First-principles data

formula; symmetry; system; method; result
KNbO₃ (potassium niobate); Amm2; (010) biaxial strain, ε∥ = +1.6%, ε⊥ = 0; r²SCAN; "strain energy per atom 7.287 meV/atom; mean biaxial stress (tension positive) 5.343 GPa"
In2SnS; I-42d; +0.75% uniaxial strain along [110]; mBEEF; "strain energy per atom 0.246 meV/atom; uniaxial stress σ (positive in tension) 0.390 GPa"
TlNbOBr₄; C2; [010]–[100] shear strain: +1.8%; r²SCAN+rVV10; "strain energy per atom 0.327 meV/atom; tangential stress 0.215 GPa"
Ag3PS4; Pmn21; -0.5% biaxial strain in the (100) plane; r²SCAN; "strain energy per atom 0.242 meV/atom; mean biaxial stress (tension positive) -0.364 GPa"
CuPt-ordered InAlP2; R3m; -2% biaxial strain in the (0001) plane; GFN1-xTB (tight binding); "strain energy per atom 8.237 meV/atom; mean biaxial stress (tension positive) -2.841 GPa"
Ca₃AlO; Pm3̄m; uniaxial strain ∥ [110]: +0.5%; MACE-MPA-0 (machine-learned potential); "strain energy per atom 0.138 meV/atom; uniaxial stress σ (positive in tension) 0.384 GPa"
MgZnCuInS₄; I4̄; [001]–[110] shear strain: +4.5%; r²SCAN; "strain energy per atom 5.208 meV/atom; tangential stress 1.754 GPa"
Ge₃Si₆C; Cm; uniaxial strain ∥ [001]: -1.5%; r²SCAN; "strain energy per atom 2.806 meV/atom; uniaxial stress σ (positive in tension) -3.192 GPa"
wurtzite-derived Mg₂PN₃; -; +2% equibiaxial strain in (100); r²SCAN; "strain energy per atom 7.985 meV/atom; mean biaxial stress (tension positive) 5.875 GPa"
Sr₆AlFeO₂; Fm3̄m; uniaxial strain ∥ [111]: -1.5%; MACE-MPA-0 (machine-learned potential); "strain energy per atom 1.492 meV/atom; uniaxial stress σ (positive in tension) -1.128 GPa"
YSc₂InN₄; I4̄m2; -0.8% equibiaxial strain in (001); GGA-PBEsol; "strain energy per atom 2.013 meV/atom; mean biaxial stress (tension positive) -3.137 GPa"
AlB₂P₂As; I4̄m2; (100) biaxial strain, ε∥ = +3%, ε⊥ = 0; GGA-PBEsol; "strain energy per atom 25.49 meV/atom; mean biaxial stress (tension positive) 8.578 GPa"
Li₂TlPO₄; I4̄2m; uniaxially strained by -1.5% along [100], zero transverse strain; r²SCAN; "strain energy per atom 0.878 meV/atom; uniaxial stress σ (positive in tension) -1.532 GPa"
ordered ZnS₀.₆Se₀.₂Te₀.₂; R3m; (101̄0) biaxial strain, ε∥ = +3%, ε⊥ = 0; GGA-PBEsol; "strain energy per atom 17.99 meV/atom; mean biaxial stress (tension positive) 4.167 GPa"
CaAgSeCl; R-3m; +3% biaxial strain in the (0001) plane; MACE-MPA-0+D3(BJ) (machine-learned potential); "strain energy per atom 8.091 meV/atom; mean biaxial stress (tension positive) 1.742 GPa"
NiB (nickel monoboride); Cmcm; [010]–[100] shear strain: +3%; MACE-MPA-0 (machine-learned potential); "strain energy per atom 2.760 meV/atom; tangential stress 3.707 GPa"
ordered In₀.₄Ga₀.₆P₀.₆As₀.₄; R3m; +0.5% equibiaxial strain in (112̄0); r²SCAN; "strain energy per atom 0.564 meV/atom; mean biaxial stress (tension positive) 0.766 GPa"
MgCd₅Te₆; C222; [010]–[001] shear strain: +3%; r²SCAN+D3(BJ); "strain energy per atom 1.892 meV/atom; tangential stress 0.588 GPa"
ordered Cd₀.₈Hg₀.₂S₀.₈Te₀.₂; Imm2; +2% equibiaxial strain in (001); r²SCAN; "strain energy per atom 2.800 meV/atom; mean biaxial stress (tension positive) 0.810 GPa"
BeZnS₂; R3m; +1.6% equibiaxial strain in (0001); r²SCAN; "strain energy per atom 4.669 meV/atom; mean biaxial stress (tension positive) 2.825 GPa"
LiTlCl₂; Cmcm; (010) biaxial strain, ε∥ = +3%, ε⊥ = 0; CHGNet 0.3.0 (machine-learned potential); "strain energy per atom 4.722 meV/atom; mean biaxial stress (tension positive) 0.870 GPa"
TiSiC₂; P4̄m2; uniaxial strain ∥ [100]: +0.8%; r²SCAN; "strain energy per atom 0.702 meV/atom; uniaxial stress σ (positive in tension) 2.455 GPa"
HfPtSi; F4̄3m; uniaxial strain ∥ [001]: +1%; PET-MAD-S 1.6 (machine-learned potential); "strain energy per atom 0.816 meV/atom; uniaxial stress σ (positive in tension) 1.414 GPa"
ordered Ge₀.₅Si₀.₅O₂; Cmmm; +0.8% equibiaxial strain in (010); vdW-DF2; "strain energy per atom 2.175 meV/atom; mean biaxial stress (tension positive) 5.017 GPa"
Ba₂Tl₂O₅; Ima2; (001) biaxial strain, ε∥ = +2.4%, ε⊥ = 0; HSE; "strain energy per atom 12.89 meV/atom; mean biaxial stress (tension positive) 4.459 GPa"
Al₄CO₄ (aluminum tetraoxycarbide); Cmc2₁; uniaxial strain ∥ [010]: -2%; r²SCAN+D3(BJ)-ATM; "strain energy per atom 2.029 meV/atom; uniaxial stress σ (positive in tension) -2.625 GPa"
TaNiGa; F4̄3m; (001) biaxial strain, ε∥ = +2%, ε⊥ = 0; PET-OMat-S (machine-learned potential); "strain energy per atom 14.29 meV/atom; mean biaxial stress (tension positive) 6.956 GPa"
ordered Mg₀.₅Cd₀.₅GeAs₂; I4̄; uniaxial strain ∥ [100]: -1%; r²SCAN; "strain energy per atom 0.450 meV/atom; uniaxial stress σ (positive in tension) -0.571 GPa"
cubic pyrochlore calcium pyrotantalate; -; uniaxial strain ∥ [111]: -1.5%; PET-OMat-S (machine-learned potential); "strain energy per atom 2.433 meV/atom; uniaxial stress σ (positive in tension) -3.925 GPa"
In₂AlBAs₄; Amm2; (001) biaxial strain, ε∥ = +2.25%, ε⊥ = 0; MACE-MPA-0+D3(BJ) (machine-learned potential); "strain energy per atom 10.69 meV/atom; mean biaxial stress (tension positive) 3.146 GPa"
Li3AgCl4; R3m; +2% biaxial strain in the (0001) plane; GGA-PBEsol; "strain energy per atom 1.798 meV/atom; mean biaxial stress (tension positive) 0.666 GPa"
ordered In₀.₅Ga₀.₅P₀.₅Sb₀.₅; Pmm2; uniaxial strain ∥ [100]: -1.5%; r²SCAN; "strain energy per atom 1.718 meV/atom; uniaxial stress σ (positive in tension) -1.363 GPa"